formula & system & functional & min. d(C–Ti), adsorbate C to surface Ti [Å] & largest Δr(C–C) upon adsorption [Å] & largest adsorption-induced change in C-H bond length [Å] \\
\hline
C$_2$H$_4$ on an initially clean (100) surface of TiN & adsorbed without dissociation, 0.86/nm² & r²SCAN+rVV10 & 2.70 & 0.015 & -0.001 \\